DFT results

Calculations on monoclinic ordered SbScSe$_{1.5}$S$_{0.5}$Te in Cm with LDA (remark: doubtful: it includes the strain energy of another functional's geometry) yield an excess enthalpy over a mechanical mixture of Cm SbScSe$_2$Te and Cm SbScS$_2$Te of -8.817 meV/atom.